HSE06-D3(BJ)//r²SCAN+rVV10 with a CCSD(T) cluster correction gives the reaction Ge-H* + MoO2Cl2 → Ge-MoO2Cl* + HCl (ligand exchange on a hydrogen-ended surface) on dimerized Ge(100)-(2×1), θ(H) = 1 ML, one H on every dimer atom (in-plane supercell area 1.28 nm²) (remark: not checked against measurements) an energy barrier measured from the adsorbed state of 1.20 eV, an activation energy of the reverse reaction starting from the adsorbed products of 0.66 eV and an overall reaction barrier, maximum energy rise from any state to a subsequent state, including product desorption of 1.20 eV.
r²SCAN+rVV10 gives the reaction O-H* + O-SiMe2(NMe2)* → (O)2SiMe2* + HNMe2 (later ligand exchange; following O-H* + SiMe2(NMe2)2 → O-SiMe2(NMe2)* + HNMe2; the grafted Si is bonded to one O of the surface) on hydroxylated α-Al2O3(0001), with 15.3 bridging OH per nm² (1.37 nm² cell) (remark: this method missed its lab check on barriers) an Ea of 1.00 eV and an activation energy of the reverse reaction starting from the adsorbed products of 0.92 eV.
RPBE//r²SCAN+rVV10 predicts that the reaction OH* + CF3COOH → O2CCF3* + H2O (surface group's replacement) on hydroxylated monoclinic HfO2(-111), with 2.3 terminal OH and 2.3 bridging OH per nm² (1.31 nm² cell) (remark: not checked against measurements; a barrierless path may exist; a higher saddle may lie on the way; the saddle covers only a later part of the step; the saddle may be that of another motion) has an activation energy from the start of the reaction path of 0.06 eV, an apparent activation energy (TS relative to the separated reactants) of -0.57 eV, an activation energy of the reverse reaction starting from the adsorbed products of 0.32 eV and an overall reaction barrier, maximum energy rise from any state to a subsequent state, including product desorption of 0.41 eV.
r²SCAN+rVV10 gives the etch step (*Ge)2(*GeH)SiH + HF(g) → (*Ge)(*GeH)SiHF + *GeH (HF breaking the Si-Ge back bond) on (2×1)-reconstructed Si₀.₅Ge₀.₅(100) surface with each dimer atom terminated by one hydrogen atom (at the Si atom initially bonded to one H (1.49 Å) and three Ge (2.38, 2.39, 2.45 Å), 2.39 Å bond cleaved, 1.22 nm² surface cell) (remark: this method missed its lab check on barriers; one random arrangement of the alloy) an activation energy Ea with respect to the adsorbed reactant state of 1.58 eV, an E(TS) − E(separated reactants) of 1.34 eV, an energy barrier for the reverse reaction of 1.82 eV and a ΔE‡_overall (maximum of Ej − Ei with state j after state i) of 1.58 eV.
HSE06-D3(BJ)//r²SCAN+rVV10 gives the reaction O-H* + Si(NCO)4 → O-Si(NCO)3* + HNCO on amorphous SiO₂ with 4.1×10¹⁴ OH/cm² (in-plane cell area 1.45 nm²) (remark: r2SCAN+rVV10 missed its lab check on barriers; one patch of a glass that a learned potential made; the adsorbed and transition states count from slightly different forms of the surface; the slab has a lower form) a reaction barrier from the adsorbed state of 1.44 eV.
r²SCAN on r²SCAN+rVV10 geometries gives the reaction Si-O + HF → Si-F + H-O of one molecule with one Si-O bond in non-crystalline Hf₂Si₂O₅N₂ (at one 1.59 Å bond picked as typical, with the attacked Si bonded to 2 O and 2 N, and the leaving O to 1 Si and 1 Hf at an angle of 171° to the bond) (remark: barely checked against measurements; a learned potential made the glass; other bonds change too; probably about 0.2 eV too low, to judge by coupled cluster on molecules; the search is unsure in glasses with a metal; includes the molecule's move from another atom, where it may react more easily; the attacked bond doesn't fully break) a reaction barrier measured from the molecule's most stable state beside the bond of 1.44 eV.
HSE06-D3(BJ)//r²SCAN+rVV10 with a ωB97M-V cluster correction predicts that the etch step (*Si)2(*SiCl)SiCl + NH3(g) → (*Si)2(*SiCl)Si(NH2) + HCl(g) (NH3 replacing Cl) on (2×1) Si(100) with one chlorine atom chemisorbed on each atom of the surface dimers (A_cell = 1.18 nm²) (remark: r2SCAN+rVV10 missed its lab check on barriers; a higher saddle may lie on the way; the saddle covers only a later part of the step) has an activation energy relative to the start of the reaction path of 0.69 eV, an E(TS) − E(separated reactants) of 0.52 eV and an effective barrier (largest energy rise from an earlier to a later state along the pathway, including desorption) of 0.69 eV.
RPBE//r²SCAN+rVV10 predicts that the reaction PhPO3H2 → C6H6O3P* + H* (by O-H scission; PhPO3H2 = phenylphosphonic acid) on bare Ru(0001) (1.01 nm² cell) (remark: r2SCAN+rVV10 missed its lab check on barriers) has a reaction barrier from the adsorbed state of 0.39 eV and an apparent barrier (transition state vs. separated reactants) of -0.40 eV.